According to LDA, MgCuIn (No. 216) has a heat of formation of -0.10 eV per atom. According to PBEsol, Si3C (No. 115) ((001) biaxial strain, ε = +0.8%) has a lattice parameter a of 3.436 Å, a c of 4.977 Å, a density of 2.720 g cm⁻³, a mean distance to the closest neighbouring atom of 2.058 Å, a smallest first-neighbour distance of silicon of 1.986 Å and a first-shell Si bond distance (max.) of 2.276 Å. According to r2SCAN, Sc2ZrPd3 (No. 71) has a N(E) within ~0.4 eV of E_F of 0.553 states/eV per atom and a highest zone-center phonon frequency of the computed cell of 222.9 cm-1. According to HSE06, YSc2InN4 (Pmmm) has a theoretical minimum direct energy gap of 1.815 eV. At the r2SCAN level, MnFeNiGa (No. 44) shows a density of 8.498 g cm⁻³, a mean distance to the closest neighbouring atom of 2.476 Å and a mean nearest-neighbour (NN) distance of iron for a coordination number of 8 of 2.476 Å. According to r2SCAN, ScGaN2 (No. 8) (under uniaxial strain of -1% in the [010] direction) has an atomic volume of 12.5 Å³ per atom. At the r2SCAN level, HfZrB4 (No. 71) (lattice parameters set to HfTaB4 values) shows a N(E) within ~0.2 eV of E_F of 0.095 states/eV per atom, an orientationally averaged unscreened plasma frequency of 4.827 eV and an orientationally averaged ρλ figure of merit of 21.61 10⁻¹⁶ Ω m². At the TM level, MnNi7 (No. 225) ((001) biaxial strain, ε = -1.5%) shows a magnetization M of 0.98 μ_B/atom. According to HSE06, chalcopyrite magnesium germanium diarsenide has a theoretical band-gap energy of 1.50 eV. According to PET-MAD-S 1.6 (machine-learned potential), zinc-blende cadmium(II) selenide (No. 216) ((110) biaxial strain, ε = +2%) has an average lattice thermal conductivity at 300 K of 9.377 W/(m·K) and an average κ_L at 300 K (isotopically pure) of 9.628 W/(m·K). In experiments on unstrained CdSe (P63mc), the thermal conductivity is 9 W/(m K) (300 K, approximate). According to TASK, YInV2O8 (No. 82) has a hole effective mass (harmonic mean over directions) of 2.541 m₀. According to HSE06, lithium aluminum diselenide (No. 122) has an atomic volume of 23.2 Å³ per atom. According to PET-MAD-S 1.6 (machine-learned potential), Ta2CAs (R3m) has a bulk modulus B of 193 GPa. At the HSE06 level, LuTeH (P-6m2) shows a theoretical band-gap energy of 2.11 eV. At the PBEsol level, B7P2Bi3Sb2 (R3m) (at 5 GPa) shows a lowest zone-center optical phonon frequency (negative if imaginary) of 41.07 cm-1. According to r2SCAN, LaSbO3 (No. 160) has a density of 4.979 g cm⁻³, a mean distance to the closest neighbouring atom of 2.044 Å, a lattice parameter a of 6.595 Å, a c of 8.198 Å and a ⟨d⟩ from the Sb site to its 3 NNs of 1.972 Å. At the r2SCAN level, Sr4Cd4SiGe3 (No. 107) (lattice parameters set to Ca4Cd4SiGe3 values) shows a mean distance to the closest neighbouring atom of 2.897 Å and a ⟨d⟩ from the Sr site to its 9 NNs of 3.238 Å. According to r²SCAN+D3(BJ)-ATM, phosphorus(III) fluoride (No. 40) (external pressure of 1 GPa) has a theoretical minimum direct energy gap of 6.277 eV. According to LDA, Sn2AsTe (No. 166) has a N(E) within ~0.2 eV of E_F of 0.540 states/eV per atom. At the optB88-vdW level, TaPd2 (Immm) (remark: without LO-TO splitting) shows a highest phonon wavenumber at q = 0 (without LO–TO splitting) of 202 cm-1. At the PBEsol level, BaMgBiBr (R-3m) (remark: doubtful) shows an average electronic part of the relative permittivity of 7.968 and a direction-averaged n(0) of 2.823. At the r2SCAN level, Nb3IrRu2 (No. 123) shows a heat of formation of -0.33 eV per atom. According to vdW-DF3-opt2, Mg7S2Se3Te2 (No. 160) ((0001) biaxial strain, ε = +1%) has a theoretical band-gap energy of 1.38 eV. According to AM05, BaSi6N8O (No. 44) has a theoretical minimum direct energy gap of 4.384 eV. At the r²SCAN0 level, BaZnBO3F (No. 174) shows a theoretical minimum direct energy gap of 7.101 eV. According to rVV10, SeP2O6F2 (No. 147) (remark: doubtful) has a CBM effective mass of 3.37 m₀. According to LDA, Au3Sn4 (C2/m) has a N(E) within ~0.2 eV of E_F of 0.377 states/eV per atom. At the r2SCAN level, Ag2CdO4 (No. 88) shows an atomic volume of 12.4 Å³ per atom. According to HSE06, AlSiCN (No. 156) has a theoretical band-gap energy of 4.44 eV. At the PBEsol level, KIrTe2 (P-3m1) shows an atomic volume of 27.6 Å³ per atom. At the LDA level, HgCdC4N4S4 (No. 82) (under uniaxial strain of -1.5% in the [100] direction) shows an atomic volume of 17.9 Å³ per atom. At the rVV10 level, InGeCrF6 (No. 143) (lattice parameters set to InSnCrF6 values) shows a mean distance to the closest neighbouring atom of 2.014 Å.